Ge2Bi2S5 (space group P-3m1) by r²SCAN+rVV10 → energy of formation -0.4 eV/atom
Hf3Sc3Au8 (space group Amm2) by DFT-HSE06 → energy of formation -0.6 eV/atom